First-principles data

r²SCAN and HSE06 predicts that SrGeRuO6 (P-31c) has an ion-clamped dielectric constant of 4.84, a lattice contribution to the permittivity ε_latt of 10.5, a refraction index of 2.20, a linear birefringence of 0.505, a sub-gap reflectivity R of 0.141 and an electronic polarizability of 16.0 Å³ per formula unit.